Ba2CuOsO6 (I4/m), -1.5% biaxial strain in the (001) plane by SevenNet-l3i5 (machine-learned potential) (remark: doubtful) → energy relative to the unstrained structure 1.212 meV atom⁻¹, average in-plane stress (tensile positive) -0.734 GPa
Mo<sub>2</sub>NbZrSi<sub>2</sub> (No. 31) by r2SCAN meta-GGA → volumetric mass density 7.410 g/cm³, ⟨d<sub>NN</sub>⟩ 2.561 Å, unit-cell parameter a 3.458 Å, lattice constant b 6.874 Å, c lattice constant 8.149 Å, mean distance between the niobium site and the 9 closest atoms 2.844 Å